Q: What does transition-state theory on ωB97M-V//r²SCAN+rVV10 give for the reaction Ru(tmm)(CO)3 → Ru(tmm)(CO)2* + CO (Ru(tmm)(CO)3 = tricarbonyl(trimethylenemethane)ruthenium) at a full inhibitor layer of acetic acid (bound by AcOH + OH* → C2H3O2* + H2O; 3.4 per nm²), less one molecule per cell, on amorphous SiO2 with 4.1 OH/nm² (surface cell area 1.45 nm², p = 10 Pa) (remark: not checked against measurements; one patch of a glass that a learned potential made; the slab has a lower form; with estimated vibrations)?
A: The log10(k/s⁻¹) from the adsorbed state at 250 °C is -3.7.

Task: estimate the transition-state theory on optB88-vdW//r²SCAN+rVV10 result for the reaction O-H* + SiMe3(NMe2) → O-SiMe3* + HNMe2 (SiMe3(NMe2) = (dimethylamino)trimethylsilane) on aminated monoclinic HfO2(001), with 3.8 bridging NH2 and 3.8 bridging OH per nm² (1.06 nm² cell, gas at 10 Pa) (remark: r2SCAN+rVV10 missed its lab check on sticking probabilities; a lower path may exist; the slab has a lower form; with estimated vibrations).
Answer: log10(k/s⁻¹) from the adsorbed state at 250 °C -9.1

Task: estimate the transition-state theory on optB88-vdW//r²SCAN+rVV10 result for the reaction [C5H7O2]* + Mo(NMe2)4 → NMe2* + [C5H7O2]Mo(NMe2)3* (Mo(NMe2)4 = tetrakis(dimethylamido)molybdenum) at a full inhibitor layer of acetylacetone (enol) (bound by Hacac + OH* → C5H7O2* + H2O; 3.6 per nm²) on amorphous Al2O3 with 7.2 OH/nm² (surface cell area 1.11 nm², p = 10 Pa) (remark: not checked against measurements; a higher saddle may lie on the way; from a constrained structure, not a true saddle; one patch of a glass that a learned potential made; the slab has a lower form; with estimated vibrations).
Answer: log10(k/s⁻¹) from the adsorbed state at 250 °C -9.8

Task: estimate the transition-state theory on rev-vdW-DF2//r²SCAN+rVV10 result for the reaction [C4H12NSi]* + Ru(tmm)(CO)3 → [C4H12NSi]Ru(tmm)(CO)2* + CO (Ru(tmm)(CO)3 = tricarbonyl(trimethylenemethane)ruthenium) at a full inhibitor layer of bis(dimethylamino)dimethylsilane (bound by SiMe2(NMe2)2 + H* → SiC4H12N* + C2H7N; 2.0 per nm²), less one molecule per cell, on beta-Si3N4 (0001) with 6.0 OH and 6.0 NH groups per nm² (surface cell area 1.50 nm², p = 10 Pa) (remark: not checked against measurements; an unconfirmed saddle; the slab has a lower form; with estimated vibrations).
Answer: log10(k/s⁻¹) from the adsorbed state at 250 °C -10.1

Q: What does transition-state theory on optB88-vdW//r²SCAN+rVV10 give for the reaction HfCl4 → HfCl3* + Cl* at a full inhibitor layer of 1,3-diisopropylimidazol-2-ylidene (bound by IiPr → C9H15N2* + ½ H2; 1.3 per nm²), less one molecule per cell, on clean tungsten (110) surface (surface cell area 1.48 nm², p = 10 Pa) (remark: not checked against measurements; from a constrained structure, not a true saddle; with estimated vibrations)?
A: The log10(k/s⁻¹) from the adsorbed state at 250 °C is 7.8.

Q: What does transition-state theory on HSE06-D3(BJ)//r²SCAN+rVV10 give for the reaction O-H* + HfI4 → O-HfI3* + HI on Cu2O(100) with 5.6 bridging OH per nm² (a model of copper's native oxide) (1.43 nm² cell, gas at 10 Pa) (remark: r2SCAN+rVV10 missed its lab check on sticking probabilities; includes a rearrangement of the surface; with estimated vibrations)?
A: The log10(k/s⁻¹) from the adsorbed state at 250 °C is 0.1.

Q: What does transition-state theory on rev-vdW-DF2//r²SCAN+rVV10 give for the reaction [C4H9S]* + Ru(PhEt)(Et-chd) → [C4H9S]Ru(PhEt)* + Et-chd (Ru(PhEt)(Et-chd) = (1-ethyl-1,4-cyclohexadiene)(ethylbenzene)ruthenium) at a full inhibitor layer of butanethiol (bound by BuSH → C4H9S* + ½ H2; 5.7 per nm²), less one molecule per cell, on bare Ru(0001) (1.57 nm² cell, gas at 10 Pa) (remark: not checked against measurements; a structure isn't fully relaxed; from a constrained structure, not a true saddle; its electronic state is in doubt; with estimated vibrations)?
A: The log10(k/s⁻¹) from the adsorbed state at 250 °C is -37.1.

Q: What does transition-state theory on optB88-vdW//r²SCAN+rVV10 give for the reaction SiMe3(NEt2) → C7H18NSi* + H* (by C-H scission, with the H going to the surface's N; SiMe3(NEt2) = (diethylamino)trimethylsilane) on pristine (100) surface of TiN (surface cell area 1.16 nm², p = 10 Pa) (remark: r2SCAN+rVV10 missed its lab check on sticking probabilities; with estimated vibrations)?
A: The log10(k/s⁻¹) from the adsorbed state at 250 °C is 1.2.

Q: What does transition-state theory on optB88-vdW//r²SCAN+rVV10 give for the reaction [C4H10N]* + MoO2Cl2 → Cl* + [C4H10N]MoO2Cl* at a full inhibitor layer of butylamine (bound by BuNH2 → C4H10N* + ½ H2; 5.9 per nm²) on clean molybdenum (110) surface (surface cell area 1.54 nm², p = 10 Pa) (remark: not checked against measurements; from a constrained structure, not a true saddle; the adsorbed precursor is ionized, so this holds only at about one per cell; the top may be a constrained point on the way into the layer; with estimated vibrations)?
A: The log10(k/s⁻¹) from the adsorbed state at 400 °C is -8.4.

Q: What does transition-state theory on rev-vdW-DF2//r²SCAN+rVV10 give for the reaction Ru(tmm)(CO)3 → Ru(tmm)(CO)2* + CO (Ru(tmm)(CO)3 = tricarbonyl(trimethylenemethane)ruthenium) at a full inhibitor layer of ethanol (bound by EtOH + OH* → C2H5O* + H2O; 4.1 per nm²), less one molecule per cell, on amorphous TiO2 with 4.1 OH/nm² (surface cell area 1.46 nm², p = 10 Pa) (remark: not checked against measurements; an unconfirmed saddle; one patch of a glass that a learned potential made; with estimated vibrations)?
A: The log10(k/s⁻¹) from the adsorbed state at 250 °C is -3.7.

Q: What does transition-state theory on optB88-vdW//r²SCAN+rVV10 give for the reaction HfCp2Cl2 → Hf(C5H5)2Cl* + Cl* (HfCp2Cl2 = dichlorobis(cyclopentadienyl)hafnium) on bare Cu(111) (0.88 nm² cell, gas at 10 Pa) (remark: r2SCAN+rVV10 missed its lab check on sticking probabilities)?
A: The log10(k/s⁻¹) from the adsorbed state at 250 °C is 6.5.